{"formula": "Hf2Fe3Si (hafnium iron silicide)", "sg": "P63/mmc", "case": "(0001) surface plane", "xc": "DFT (r2SCAN)", "surface energy [J/m2]": 2.61}
{"formula": "AgInTeSe", "sg": "I212121", "case": "(102) surface", "xc": "r2SCAN+rVV10", "surface energy [J/m2]": 0.43}